Simulation summary

amorphous In-Ga oxide (In:Ga = 2:1), O vacancy holding one H (charge 0; as H on metal; the missing O was bonded to 2 In and 2 Ga; nearest metals Ga at 1.9 Å, Ga at 2.1 Å, In at 2.2 Å, In at 2.6 Å and Ga at 3.4 Å)
functional: HSE
remark: not checked against measurements; a learned potential made the glass; the structure isn't a minimum in HSE06; it may ionize in a larger cell
energy relative to the mean of the two neighbouring charge states (positive if this form is never stable): 0.87 eV

amorphous InGaZnO4 (cooled at 3 K/ps), O atom (neighbours Zn at 1.91 Å (which has 3 O), Zn at 2.06 Å (4 O), In at 2.11 Å (6 O), In at 2.17 Å (6 O); 3.09 Å from the defect) at an O vacancy with one H 2.8 Å away (charge 0; as H on metal; the missing O was bonded to 1 Ga and 3 Zn; the metals nearest to the vacant site are Zn at 1.9 Å, In at 2.2 Å, Zn at 2.6 Å, Zn at 2.7 Å and Zn at 3.1 Å)
functional: HSE06 on r2SCAN geometries
remark: not checked against measurements; a learned potential made the glass; it may ionize in a larger cell; this form is never the stable one in HSE06
isotropic ¹⁷O hyperfine coupling: -50.5 MHz
principal ¹⁷O hyperfine value (smallest in size): -43.7 MHz
principal ¹⁷O hyperfine value (middle in size): -43.9 MHz
principal ¹⁷O hyperfine value (largest in size): -64.0 MHz

wurtzite-type Ga0.67Sc0.33N(0001) layer contacted on both sides by grounded CoAl(110) electrodes, film thickness: 8 cation planes, alloy order: zigzag minority-cation chains, electrodes: CsCl-type CoAl strained to the film, interfaces: abrupt, single domain
functional: spin-polarized r2SCAN+rVV10 on geometries relaxed without spin
remark: the same calculation in r2SCAN+rVV10 missed its lab check; the electrode is strained by up to 6.6%; includes any change in the interface's bonding
change in the electron barrier on polarization switching (pointing away from the electrode minus toward it): -0.75 eV

reaction cyclo[C(CHC)CCCHCH]* → cyclo[CCCCHCH]* + CHC* on Ru(10-15) precovered with 8.9 O per nm², lateral cell area: 1.35 nm²
functional: rev-vdW-DF2
remark: not checked against measurements; the layer rearranges into a higher form than its reference, and a lower one may exist; the search may have missed a lower arrangement of the layer
reaction energy (each species adsorbed separately): 0.85 eV

amorphous Ga-Zn-O with Ga:Zn = 5:1, O atom (of a hydroxyl; neighbours Ga at 1.87 Å (which has 5 O), Ga at 2.03 Å (4 O); H at 0.970 Å; 0.97 Å from the defect) at interstitial H (charge -1; as a hydroxyl; nearest metals Ga at 2.4 Å, Ga at 2.6 Å, Ga at 2.7 Å, Zn at 3.0 Å and Ga at 3.2 Å)
functional: HSE06 on r2SCAN geometries
remark: such values missed their lab check; a learned potential made the glass; metals trap two of the electrons
quadrupole coupling C_Q of ¹⁷O: -6.73 MHz
field-gradient asymmetry η: 0.85

Sc2O3 (amorphous), one Kr atom, most favorable site in one cell, center to nearest glass atom 0.8 Å before insertion, shortest contact after insertion 2.69 Å for Kr–O
functional: r2SCAN+rVV10
remark: not checked against measurements; a learned potential made the glass; bonds of the glass change
solution energy (from the free gas, negative if bound): 2.84 eV
zero-point correction to the solution energy: 0.03 eV

α-cristobalite SiO2(101) with a single-silanol density of 4.9 nm⁻², band of the symmetric C-H stretch of CH3 bonded to N (6 modes per cell) at the reacting site after the step O-H* + Mo(NMe2)4 → O-Mo(NMe2)3* + HNMe2, A_cell = 1.6 nm²
functional: rev-vdW-DF2
remark: the product may have lower forms
mean length of the stretching bonds: 1.108 Å

Si vacancy close to the SiO2/strained Si0.75Ge0.25(110) interface (in-plane lattice constant of Si), 0.8 angstroms inside the Si0.75Ge0.25 from interface 1, at a site with 1 O and 3 Si bonds
functional: HISS
remark: one site in one model; includes a wider rearrangement of the stack; a charge may be bound only by the small cell; the same calculation in HSE06 missed its lab check
effective correlation energy U (charge 0): 0.70 eV
effective correlation energy U (charge -1): 0.78 eV